We ran HSE06-D3(BJ)//r2SCAN+rVV10 on the reaction O-H* + SiH(NMe2)3 → O-SiH(NMe2)2* + HNMe2 (first ligand exchange) on hydroxylated monoclinic-phase HfO₂(-111) at 2.3 terminal plus 2.3 bridging OH per nm² (lateral cell size 1.31 nm²) (remark: not checked against measurements; includes a rearrangement after desorption; other bonds change too; the by-product is still bonded) and found that its energy change on desorption of the product molecule (adsorbed → gas) is -0.17 eV.
We ran transition-state theory on RPBE on an individual Ru adatom on Ru(0001) with a 25% monolayer coverage of S (remark: not checked against measurements; functionals disagree on its spin; the added element's arrangement is assumed; the prefactor is assumed, and may be tenfold off) and found that its rate constant k_hop(25 °C) per path, easiest direction is 470 s⁻¹, its rate constant k_hop(100 °C) per path, easiest direction is 63000 s⁻¹, its rate constant k_hop(250 °C) per path, easiest direction is 1.8e+07 s⁻¹ and its rate constant k_hop(400 °C) per path, easiest direction is 4.6e+08 s⁻¹.